At the r2SCAN meta-GGA level, Rh₂LiGe (space group #225) (on the lattice of LiCu2Ge) shows a mean nearest-neighbor separation of 2.526 Å and a ⟨d⟩ from the Rh site to its 8 NNs of 2.526 Å.

At the r2SCAN meta-GGA level, 4H-SiC (space group P63mc) (+2.4% uniaxial strain along [11-20]) shows a strain energy E_s of 8.840 meV/atom and a uniaxial normal stress (compression negative) of 11.32 GPa.

According to PBEsol+D4, LiHF (space group #12) has a lowest zone-centre optic mode frequency (negative when imaginary) of 176.4 cm-1, a mean high-frequency relative permittivity of 1.986 and an orientationally averaged refractive index in the long-wavelength limit of 1.409.

According to revPBE0, Sn₂As₂Te₅ (space group #164) (+2% biaxial strain in the (0001) plane) (remark: doubtful) has a calculated minimum direct energy gap of 0.788 eV.

At the DFT (PBEsol) level, SnHg₄Ge₃S₄ (space group #156) shows a density of electronic states g(E) within roughly 0.4 eV on either side of the Fermi level of 0.158 states/eV per atom.

According to MACE-MPA-0 (machine-learned potential), ZnCdGeSiAs4 (space group I-4) has an E_form of -0.10 eV/atom.

At the r2SCAN meta-GGA level, Al4AsBi3 (space group Pmm2) (remark: doubtful: the gap is so narrow that the bands may be inverted) shows a m_h* (harmonic average over directions) of 0.273 m₀.

According to TM, SnGeSi4 (space group P3m1) has an atomic volume of 22.3 Å³ per atom.